Calculated properties

CoNi7 (P-6m2), Al substituting for Ni (site 1 of 3), 1 in 21 by GGA-PBEsol → lattice constant a 4.914 Å, lattice constant c 4.016 Å, mean distance from the doped site to its 12 nearest neighbours 2.471 Å, change in volume per atom 0.744 %
Co8Ga2MnV5 (Amm2, No. 38) by r²SCAN → net moment 0.9 μB per atom
MgPbS2 (R-3m), (11-20) surface, 9.7 Å film by GGA-PBEsol → surface energy 0.7 J/m²
Cr2La3N6 (I4/mmm, No. 139) by HSE (remark: doubtful) → net moment 0.3 μB per atom
KLaNaNbO5 (P4/nmm, No. 129), germanium incorporated on the niobium sublattice, sublattice concentration 1/4 by MS1 → net spin moment of the cell 1 μB, largest spin moment on one atom 0.207 μB
BaRhPdBi2 (P21/m) by optB88-vdW → density of states within about 0.2 eV of the Fermi level 0.604 states/eV per atom
tungsten dinitride (Fd-3m, No. 227), niobium incorporated on the tungsten sublattice, sublattice concentration 1/8 by DFT-LDA (remark: doubtful) → net spin moment of the cell 0.002 μB, largest spin moment on one atom 0.000 μB
Ba3F12Mg2Pb (Amm2, No. 38) by GAM (remark: doubtful: it includes the strain energy of another functional's geometry) → energy of mixing from Ba2MgF6 and Pb2MgF6 in the I4/mmm structure -14.57 meV/atom
ScPd4Au5 (P-1), (001) surface, 18.2 Å film by GGA-PBEsol → work function 5.0 eV
double perovskite MnNiO6Sc2 by PBEsol+U (remark: not the ground state) → net moment 0.5 μB per atom
CrIr (100) surface (Cmmm, No. 65), t_film = 11.4 Å by BEEF-vdW (remark: doubtful) → work function 4.5 eV
corundum-type gallium oxide by N12 → computed widest gap near the Fermi level 3.051 eV, computed gap between filled and empty levels 3.051 eV [measured: band gap = 5.1 eV (α, corundum)]